crystal & space group & system & method & remark & result & experiment \\
\hline
TiN & - & +3.6% shear, axes [001] and [110] & AM05 & - & density of electronic states g(E) within roughly 0.2 eV on either side of the Fermi level 0.403 states/eV per atom; Fermi velocity averaged over the Fermi surface 7.214 10⁵ m/s; free-carrier plasma energy averaged over all directions 7.869 eV; orientationally averaged ρλ figure of merit 5.941 10⁻¹⁶ Ω m²; ΔE vs. the undeformed cell 6.495 meV/atom; shear component of the stress tensor 6.062 GPa & unstrained TiN (Fm-3m): plasma energy = 7 eV \\
HfTiSi & P4/nmm, No. 129 & +2.4% strain along the [110] axis, no transverse cell relaxation & DFT (r2SCAN) & - & density of electronic states g(E) within roughly 0.2 eV on either side of the Fermi level 0.782 states/eV per atom; ΔE vs. the undeformed cell 7.265 meV/atom; uniaxial stress (tension positive) 5.685 GPa & - \\
Y3Au2Ga & P4/mmm, No. 123 & +1.5% [100] uniaxial strain & DFT (PBEsol) & - & density of electronic states g(E) within roughly 0.2 eV on either side of the Fermi level 0.596 states/eV per atom; ΔE vs. the undeformed cell 1.356 meV/atom; uniaxial stress (tension positive) 1.018 GPa & - \\
Sr2AuAl & R3m, No. 160 & - & DFT (PBEsol) & - & density of electronic states g(E) within roughly 0.2 eV on either side of the Fermi level 0.854 states/eV per atom; Fermi velocity averaged over the Fermi surface 3.507 10⁵ m/s; modulus of rigidity (Hill average) 9.53 GPa; Hill-averaged Young's modulus 25.06 GPa; C11 55.00 GPa; C12 22.04 GPa & - \\
VPt2 & Cmcm & - & DFT (r2SCAN) & - & density of electronic states g(E) within roughly 0.2 eV on either side of the Fermi level 0.878 states/eV per atom & - \\
Nb3W & Pm-3n, No. 223 & +1.12% shear, axes [001] and [110] & optB86b-vdW & - & density of electronic states g(E) within roughly 0.2 eV on either side of the Fermi level 1.230 states/eV per atom; ΔE vs. the undeformed cell -0.048 meV/atom; shear component of the stress tensor -0.024 GPa & - \\
MoV2C2 & R-3m, No. 166 & lattice fixed to that of ZrV2C2 & OFR2 & - & density of electronic states g(E) within roughly 0.2 eV on either side of the Fermi level 0.855 states/eV per atom & - \\
BaCuAlSi2 & I-4m2, No. 119 & - & DFT (PBEsol) & - & density of electronic states g(E) within roughly 0.2 eV on either side of the Fermi level 0.230 states/eV per atom; modulus of rigidity (Hill average) 36.24 GPa; Hill-averaged Young's modulus 94.29 GPa; C11 138.2 GPa; C12 39.23 GPa; C13 56.59 GPa & - \\
Cu4Sn & I4/m, No. 87 & biaxial ε_∥ = -0.8%, (001) plane & DFT (LDA) & - & density of electronic states g(E) within roughly 0.2 eV on either side of the Fermi level 0.262 states/eV per atom & - \\
WMoRh2 & Pmm2, No. 25 & - & rSCAN & - & density of electronic states g(E) within roughly 0.2 eV on either side of the Fermi level 0.740 states/eV per atom & - \\
NiAl & Pmmn, No. 59 & - & optB88-vdW & - & density of electronic states g(E) within roughly 0.2 eV on either side of the Fermi level 0.491 states/eV per atom; Fermi velocity averaged over the Fermi surface 5.124 10⁵ m/s & - \\
Pt3SeS3Te2 & P3m1, No. 156 & biaxial ε_∥ = +1.2%, (0001) plane & r2SCAN+D3(BJ) & - & density of electronic states g(E) within roughly 0.2 eV on either side of the Fermi level 0.365 states/eV per atom; ΔE vs. the undeformed cell 3.227 meV/atom; average of the two in-plane principal stresses (tension taken as positive) 2.050 GPa & - \\
YCu2Al3 & P6/mmm, No. 191 & - & r2SCAN+SOC & - & density of electronic states g(E) within roughly 0.2 eV on either side of the Fermi level 0.233 states/eV per atom & - \\
HfTaAlC & P-6m2, No. 187 & - & WC & - & density of electronic states g(E) within roughly 0.2 eV on either side of the Fermi level 0.329 states/eV per atom & - \\
TiWGeSi3 & P4mm & - & BEEF-vdW & - & density of electronic states g(E) within roughly 0.2 eV on either side of the Fermi level 0.344 states/eV per atom & - \\
V5TaIr2 & P-4m2, No. 115 & - & DFT (r2SCAN) & - & density of electronic states g(E) within roughly 0.2 eV on either side of the Fermi level 0.540 states/eV per atom & - \\
SrCaBr2 & R-3m, No. 166 & - & r2SCAN+D3(BJ) & - & density of electronic states g(E) within roughly 0.2 eV on either side of the Fermi level 0.561 states/eV per atom; Fermi velocity averaged over the Fermi surface 3.197 10⁵ m/s & - \\
LiTiZnGa & Pmmm, No. 47 & lattice fixed to that of MgTiZnGa & vdW-DF-cx & - & density of electronic states g(E) within roughly 0.2 eV on either side of the Fermi level 0.626 states/eV per atom; Fermi velocity averaged over the Fermi surface 3.539 10⁵ m/s & - \\
NbSiAs & P4/nmm, No. 129 & biaxial ε_∥ = -1%, (110) plane & r2SCAN+rVV10 & - & density of electronic states g(E) within roughly 0.2 eV on either side of the Fermi level 0.180 states/eV per atom; ΔE vs. the undeformed cell 4.447 meV/atom; average of the two in-plane principal stresses (tension taken as positive) -4.285 GPa & - \\
Ti3Ru & Immm, No. 71 & - & vdW-DF2 & - & density of electronic states g(E) within roughly 0.2 eV on either side of the Fermi level 1.238 states/eV per atom; Fermi velocity averaged over the Fermi surface 2.499 10⁵ m/s & - \\
SrAu3Ag2 & P6/mmm & - & OFR2 & - & density of electronic states g(E) within roughly 0.2 eV on either side of the Fermi level 0.397 states/eV per atom & - \\
CoPdGe4 & R-3m & -3% biaxial strain in the (0001) plane & vdW-DF-cx & - & density of electronic states g(E) within roughly 0.2 eV on either side of the Fermi level 0.353 states/eV per atom & - \\
SnGe & Pmna, No. 53 & -1% [010] uniaxial strain & hybrid DFT (HSE06) & doubtful: the k-mesh, or the interpolation on it, may be too coarse & density of electronic states g(E) within roughly 0.2 eV on either side of the Fermi level 0.033 states/eV per atom & - \\
LaNiBi2 & P4/nmm, No. 129 & lattice fixed to that of LaPdBi2 & DFT (r2SCAN) & - & density of electronic states g(E) within roughly 0.2 eV on either side of the Fermi level 0.685 states/eV per atom & - \\
Zn4SeTe3 & Cmmm & - & DFT (r2SCAN) & - & density of electronic states g(E) within roughly 0.2 eV on either side of the Fermi level 0.403 states/eV per atom & - \\
Y4AsBiSb2 & Cmmm, No. 65 & biaxial ε_∥ = -2.4%, (001) plane & hybrid DFT (HSE06) & - & density of electronic states g(E) within roughly 0.2 eV on either side of the Fermi level 0.096 states/eV per atom; ΔE vs. the undeformed cell 14.02 meV/atom; average of the two in-plane principal stresses (tension taken as positive) -3.386 GPa & - \\
TaMo3 & P2/m, No. 10 & - & DFT (r2SCAN) & - & density of electronic states g(E) within roughly 0.2 eV on either side of the Fermi level 0.417 states/eV per atom; Fermi velocity averaged over the Fermi surface 7.576 10⁵ m/s; free-carrier plasma energy averaged over all directions 6.966 eV; orientationally averaged ρλ figure of merit 9.240 10⁻¹⁶ Ω m² & - \\
RbCO3 & R-3c, No. 167 & biaxial ε_∥ = -3.6%, (11-20) plane & DFT (PBEsol) & doubtful: the average over energy may be far from the value at the Fermi level itself, and can even change the other way & density of electronic states g(E) within roughly 0.2 eV on either side of the Fermi level 1.095 states/eV per atom & - \\
Ti2CuAg3 & P-6m2, No. 187 & biaxial ε_∥ = +1.5%, (11-20) plane & LDA (VWN) & - & density of electronic states g(E) within roughly 0.2 eV on either side of the Fermi level 0.792 states/eV per atom & - \\
Hf2NbAlC4 & Pmmm, No. 47 & lattice fixed to that of Hf2ZrAlC4 & DFT (r2SCAN) & - & density of electronic states g(E) within roughly 0.2 eV on either side of the Fermi level 0.133 states/eV per atom & - \\
CaYSeS & R3m, No. 160 & +2.4% shear, axes [0001] and [1-100] & DFT (LDA) & - & density of electronic states g(E) within roughly 0.2 eV on either side of the Fermi level 0.335 states/eV per atom; Fermi velocity averaged over the Fermi surface 6.499 10⁵ m/s; ΔE vs. the undeformed cell 2.790 meV/atom; shear component of the stress tensor 1.713 GPa & - \\
MoRhNi & P63/mmc & on the lattice of TaRhNi & WC & - & density of electronic states g(E) within roughly 0.2 eV on either side of the Fermi level 1.540 states/eV per atom; spin polarisation near the Fermi level 17.25 %; largest local magnetic moment (spin contribution) 0.346 μ_B & - \\